α-aluminum(III) oxide, zirconium at the aluminum position, charge 0, spin 1/2, about C1 symmetry, nucleus: O with 3 Al at 1.82 to 1.94 Å and 1 Zr at 2.09 Å, 2.09 Å from the atom with the most spin by PBEsol on HSE06 geometries -> Fermi contact hyperfine coupling a_iso of ¹⁷O 1.72 MHz, oxygen-17 anisotropic hyperfine constant b, defined by A∥ = a + 2b -5.45 MHz, nuclear quadrupole coupling constant of ¹⁷O -2.60 MHz, local spin population from Voronoi analysis 0.066 electrons
low quartz (silicon(IV) oxide), nitrogen at the oxygen position paired with carbon at the silicon position, charge 0, spin 1/2, about C1 symmetry, nucleus: O with 1 C at 1.39 Å and 1 Si at 1.64 Å, 2.29 Å from the atom with the most spin by DD-PBE0 on HSE06 geometries -> Fermi contact hyperfine coupling a_iso of ¹⁷O -4.40 MHz, oxygen-17 anisotropic hyperfine constant b, defined by A∥ = a + 2b -5.73 MHz, nuclear quadrupole coupling constant of ¹⁷O -10.5 MHz, local spin population from Voronoi analysis 0.027 electrons
magnesium monoxide in Fm-3m, carbon at the oxygen position, charge +3, spin 1/2, about Cs symmetry, nucleus: O with 6 Mg at 2.07 to 2.15 Å, 2.48 Å from the atom with the most spin by hybrid DFT (HSE06) (remark: this charge is never the stable one) -> Fermi contact hyperfine coupling a_iso of ¹⁷O -27.0 MHz, oxygen-17 anisotropic hyperfine constant b, defined by A∥ = a + 2b -9.39 MHz, nuclear quadrupole coupling constant of ¹⁷O 0.77 MHz, EFG asymmetry parameter η 0.07, local spin population from Voronoi analysis 0.055 electrons, PAW-sphere s spin population of the atom 0.003 electrons
monoclinic hafnium(IV) oxide, oxygen vacancy paired with fluorine at the oxygen position, charge 0, spin 1/2, on the O site with 4 Hf at a mean 2.20 Å and the O site with 3 Hf at a mean 2.08 Å, about C1 symmetry, nucleus: O with 4 Hf at 2.11 to 2.25 Å, 3.92 Å from the atom with the most spin by r2SCAN on HSE06 geometries (remark: in a test radical the isotropic part was over 25% off the all-electron value) -> Fermi contact hyperfine coupling a_iso of ¹⁷O -8.68 MHz, oxygen-17 anisotropic hyperfine constant b, defined by A∥ = a + 2b -3.67 MHz
indium gallium zinc oxide in P2/m, manganese at the gallium position, Ga and Zn ordered in rows, charge +2, spin 1, about Cs symmetry, nucleus: O with 1 Mn at 1.82 Å and 3 In at 2.27 to 2.34 Å, 1.82 Å from the atom with the most spin by PBEsol on HSE06 geometries -> Fermi contact hyperfine coupling a_iso of ¹⁷O -0.74 MHz, oxygen-17 anisotropic hyperfine constant b, defined by A∥ = a + 2b 3.57 MHz, nuclear quadrupole coupling constant of ¹⁷O -3.70 MHz, local spin population from Voronoi analysis 0.046 electrons
ordered Hf0.5Zr0.5O2 in Pc, interstitial hydrogen paired with fluorine at the oxygen position, polar orthorhombic phase, Hf and Zr in alternate (001) planes, charge -1, spin 1/2, on the O site with 1 Hf and 2 Zr at a mean 2.11 Å, about C1 symmetry, nucleus: O with 2 Zr at 2.06 to 2.17 Å and 1 Hf at 2.11 Å, 3.71 Å from the atom with the most spin by DD-PBE0 on HSE06 geometries (remark: this charge is never the stable one) -> Fermi contact hyperfine coupling a_iso of ¹⁷O -2.85 MHz, oxygen-17 anisotropic hyperfine constant b, defined by A∥ = a + 2b -3.21 MHz, nuclear quadrupole coupling constant of ¹⁷O 1.52 MHz, local spin population from Voronoi analysis 0.040 electrons
α-quartz GeO2 in P3121, vacancy of O next to a vacancy of O, charge -1, spin 1/2, about C2 symmetry, nucleus: O with 2 Ge at 1.73 to 1.75 Å, 6.28 Å from the atom with the most spin, mean of 2 alike by r2SCAN on HSE06 geometries (remark: in a test radical the isotropic part was over 25% off the all-electron value) -> Fermi contact hyperfine coupling a_iso of ¹⁷O -6.45 MHz, oxygen-17 anisotropic hyperfine constant b, defined by A∥ = a + 2b -0.57 MHz
hafnium(IV) silicate in I41/amd, silicon-on-hafnium antisite, charge +1, spin 1/2, about C1 symmetry, nucleus: O with 1 Si at 1.67 Å and 1 Hf at 2.15 Å, with the most spin by PBEsol on HSE06 geometries (remark: a lower, rearranged state exists) -> Fermi contact hyperfine coupling a_iso of ¹⁷O -22.2 MHz, oxygen-17 anisotropic hyperfine constant b, defined by A∥ = a + 2b -74.7 MHz, nuclear quadrupole coupling constant of ¹⁷O -7.17 MHz, local spin population from Voronoi analysis 0.488 electrons
wurtzite zinc monoxide in P63mc, cobalt at the zinc position, charge +1, spin 2, about Cs symmetry, nucleus: O with 4 Zn at 1.96 to 2.00 Å, 3.2 Å from the atom with the most spin by PBEsol on HSE06 geometries (remark: not a gapped ground state in this method) -> Fermi contact hyperfine coupling a_iso of ¹⁷O 0.41 MHz, oxygen-17 anisotropic hyperfine constant b, defined by A∥ = a + 2b -0.17 MHz, nuclear quadrupole coupling constant of ¹⁷O 0.29 MHz, local spin population from Voronoi analysis 0.001 electrons
monoclinic zirconium(IV) oxide, interstitial hydrogen paired with interstitial fluorine, charge +1, spin 1/2, about C1 symmetry, nucleus: O with 3 Zr at 2.07 to 2.18 Å and 1 O at 2.25 Å, 2.25 Å from the atom with the most spin by r2SCAN on HSE06 geometries (remark: in a test radical the isotropic part was over 25% off the all-electron value) -> Fermi contact hyperfine coupling a_iso of ¹⁷O -58.5 MHz, oxygen-17 anisotropic hyperfine constant b, defined by A∥ = a + 2b -35.7 MHz
bixbyite In2O3 in Ia-3, interstitial O next to interstitial O, charge +1, spin 1/2, about C1 symmetry, nucleus: O with 1 O at 1.33 Å and 2 In at 2.20 to 2.31 Å, part of the defect and with the most spin by r2SCAN on HSE06 geometries (remark: in a test radical the isotropic part was over 25% off the all-electron value) -> Fermi contact hyperfine coupling a_iso of ¹⁷O -72.5 MHz, oxygen-17 anisotropic hyperfine constant b, defined by A∥ = a + 2b -92.1 MHz
beta-Ga2O3 in C2/m, Si on Ga's site next to a vacancy of Ga, charge -1, spin 1/2, on the Ga site with 4 O at a mean 1.84 Å and the Ga site with 4 O at a mean 1.84 Å, about Cs symmetry, nucleus: O with 3 Ga at 2.01 to 2.07 Å, with the most spin by DD-PBE0 on HSE06 geometries (remark: this charge is never the stable one) -> Fermi contact hyperfine coupling a_iso of ¹⁷O -52.2 MHz, oxygen-17 anisotropic hyperfine constant b, defined by A∥ = a + 2b -129 MHz, nuclear quadrupole coupling constant of ¹⁷O -14.2 MHz, local spin population from Voronoi analysis 0.866 electrons
anatase titanium(IV) oxide in I41/amd, copper at the titanium position, charge -1, spin 1, about D2d symmetry, nucleus: O with 2 Ti at 1.90 to 1.91 Å and 1 Cu at 1.99 Å, 1.99 Å from the atom with the most spin, mean of 2 alike by PBEsol on HSE06 geometries -> Fermi contact hyperfine coupling a_iso of ¹⁷O -21.0 MHz, oxygen-17 anisotropic hyperfine constant b, defined by A∥ = a + 2b -14.1 MHz, nuclear quadrupole coupling constant of ¹⁷O 2.86 MHz, local spin population from Voronoi analysis 0.180 electrons
A-type lanthanum sesquioxide, interstitial hydrogen paired with an oxygen vacancy, charge -2, spin 3/2, on the O site with 4 La at a mean 2.39 Å, about C3v symmetry, nucleus: O with 4 La at 2.31 to 2.46 Å, 2.41 Å from the atom with the most spin, mean of 3 alike by hybrid DFT (HSE06) (remark: the ground state is unsure) -> Fermi contact hyperfine coupling a_iso of ¹⁷O -1.13 MHz, oxygen-17 anisotropic hyperfine constant b, defined by A∥ = a + 2b 1.20 MHz, local spin population from Voronoi analysis 0.141 electrons, PAW-sphere s spin population of the atom 0.001 electrons, atomic p spin population ρp (PAW sphere) 0.023 electrons
c-elemental silicon, interstitial oxygen paired with platinum on a lattice site, charge +1, spin 1/2, about Cs symmetry, nucleus: O with 2 Si at 1.61 to 1.62 Å, part of the defect, 2.99 Å from the atom with the most spin by r2SCAN on HSE06 geometries (remark: probably depends on the cell's size; in a test radical the isotropic part was over 25% off the all-electron value) -> Fermi contact hyperfine coupling a_iso of ¹⁷O -12.0 MHz, oxygen-17 anisotropic hyperfine constant b, defined by A∥ = a + 2b -0.17 MHz